According to a symmetry test for polarity (on r²SCAN+rVV10's structure), Nb2Se9 in P-1, No. 2 has an ideal switching field of 0.0 MV/cm.